1. the reaction HCOOH* → HCO* + OH* on Ir(211) precovered with 1.6 (MeCp) per nm², 1.82 nm² cell: harmonic transition-state theory on rev-vdW-DF2 (remark: this method missed its lab check on clean surfaces' barriers; any barrier to entering the layer is left out) log10 of the reaction probability per collision from the gas (300 °C, if the layer doesn't block it) -0.1
2. Ta4N3 [I4/mmm, No. 139], H diffusing interstitially: r2SCAN+rVV10 on rescaled r2SCAN geometries (remark: not checked against measurements) migration barrier for diffusion within the (001) plane (without zero-point energy) 2.94 eV, migration barrier for diffusion within the (001) plane (with zero-point energy from r2SCAN) 3.04 eV
3. Al3Pd2 [P-3m1, No. 164], Ni2Al3-type (D5₁₃), relaxed shear on (11-20) along [0001]: DFT-r2SCAN (remark: the indices depend on the axes' setting, which may be turned 180° about c from the usual one) distance between the Al-Al neighbours that the load stretches most (at 0% shear strain) 2.860 Å, distance between the Al-Al neighbours that the load stretches most (at 1.4% shear strain) 2.884 Å, distance between the Al-Al neighbours that the load stretches most (at 3.5% shear strain) 2.921 Å, distance between the Al-Al neighbours that the load stretches most (at 7% shear strain) 2.991 Å, distance between the Al-Al neighbours that the load stretches most (at 10.5% shear strain) 3.072 Å, distance between the Al-Al neighbours that the load stretches most (at 14% shear strain) 3.167 Å
4. Rh(EtCp)(CO)2 adsorbed on Rh(111) precovered with 5.7 NH per nm², 1.57 nm² cell: rev-vdW-DF2 (remark: this method missed its lab check on clean surfaces; it may split as it lands) change in adsorption energy from the clean surface (positive if weaker) 0.91 eV
5. TiN [Fm-3m, No. 225], free-standing wire, 1.58 nm across and running along [110],, 62 atoms per unit cell, composition Ti31N31: PBEsol on rescaled r2SCAN geometries (remark: not checked against measurements) excess energy over the bulk crystal (0 K) 0.426 eV/atom, excess energy per nominal surface area (0 K) 2.88 J/m²
6. SiO2 on Si3N4, O atom (bonded to 2 Si at 1.60 to 1.61 Å with an angle of 130°; 5.0 Å from the defect's centre; 1.5 Å into the amorphous SiO2 from the interface) at an O vacancy (charge 0; 5.1 Å into the amorphous SiO2 from the interface) in a stack: PBEsol ΔSCF on HSE06 geometries (remark: atoms' shifts narrowly missed their lab check; one small model of the interface) core-level O 1s binding-energy shift (relative to the same atom without the defect) -0.06 eV, initial-state part of the O 1s shift (relative to the same atom without the defect) -0.03 eV, final-state (screening) part of the O 1s shift (relative to the same atom without the defect) -0.03 eV
7. GaAs, Ir interstitial defect (Ir_i), most stable geometry for each charge state: DFT-HSE06 (remark: the spin is unsure) relaxation volume (charge +1, Fermi level at the valence band top) 19.3 Å³, relaxation volume (charge +1, Fermi level at the conduction band bottom) 38.1 Å³, slope of the formation energy with tensile biaxial strain in the (001) plane (charge +1, Fermi level at the valence band top, minimum over orientations) -127 meV/%, slope of the formation energy with tensile biaxial strain in the (001) plane (charge +1, Fermi level at the valence band top, maximum over orientations) -45 meV/%, slope of the formation energy with tensile strain under uniaxial stress along [110] (charge +1, Fermi level at the valence band top, minimum over orientations) -89 meV/%, slope of the formation energy with tensile strain under uniaxial stress along [110] (charge +1, Fermi level at the valence band top, maximum over orientations) 4 meV/%
8. ordered Hf0.5Zr0.5O2 [Pc, No. 7], substitutional Pt impurity at the Hf site (Pt_Hf), ferroelectric orthorhombic phase with alternating (001) planes of Hf and Zr, q = -3, S = 1/2, near-C1 symmetry: r2SCAN on HSE06 geometries (remark: this charge is never the stable one) net spin on all the Hf atoms 0.01 electrons, net spin on all the O atoms 0.32 electrons, net spin on all the Pt atoms 0.64 electrons, net spin on all the Zr atoms 0.03 electrons